1. 4H-silicon carbide [P6₃mc], Ni_Si, 4H polytype, hexagonal (h) Si site, charge -1, 3 unpaired electrons, no free-carrier scattering, 1e20 defects/cm³: HSE06 (partly with r2SCAN force constants) + T-matrix and Boltzmann transport (remark: the same calculation in r2SCAN missed its lab check on dopants that give free carriers; the defect's scattering is probably a little low; leaves out scattering by the defect's spin or reorientation; from a small supercell, whose images affect the defect strongly) mean phonon-defect scattering rate from the force-constant change alone (2 THz) 0.051 ns⁻¹, mean phonon-defect scattering rate from the force-constant change alone (3 THz) 0.26 ns⁻¹, mean phonon-defect scattering rate from the force-constant change alone (4 THz) 0.86 ns⁻¹, mean phonon-defect scattering rate from the force-constant change alone (6 THz) 6.1 ns⁻¹, mean phonon-defect scattering rate from the force-constant change alone (8 THz) 58 ns⁻¹, mean phonon-defect scattering rate from the force-constant change alone (12 THz) 61 ns⁻¹